Simulation summary

compound & system & theory & remark & Zn 2p3/2 core-level shift with respect to the substrate line [eV] & initial-state contribution to the Zn 2p3/2 core-level shift relative to the substrate peak [eV] & core-hole screening contribution to the Zn 2p3/2 BE shift relative to the substrate signal [eV] \\
\hline
fluorinated wurtzite ZnO(10-10) with 11.9 F per nm² & surface Zn atom (bonded to 2 O and 2 F, and to F of the adsorbate; 2.7 Å below the adsorbate-free surface's top heavy atom) beside reacted ClF3 (split into ClF2 (on O and Zn) and F (on Zn)), adsorption density 0.75 nm⁻² & r2SCAN ΔSCF on r2SCAN+rVV10 geometries & its lab check passed, but had no case like this; the surface is metastable, as it has a lower form; other products may be lower & 0.97 & 0.37 & 0.60 \\